Q: What does PET-MAD-S 1.6 (machine-learned potential) give for a (0 1 0)-oriented monoclinic GeSiO₄ surface in Cc (8.9-Å-thick slab)?
A: The surface energy is 1.06 J/m2.

Task: estimate the PBE0@PBE result for hexagonal AlInO₃ in P6₃/mmc.
Answer: calculated direct gap E_g,dir 5.063 eV